First-principles data

Compound  Symmetry  Method  Result
Ti2AgAl  P4/mmm, no. 123  PET-OMat-S (machine-learned potential)  heat of formation -0.19 eV atom⁻¹
Sn2HfGeSi2N8  Cm, no. 8  MACE-MPA-0 (machine-learned potential)  volume per atom 11.2 Å³/atom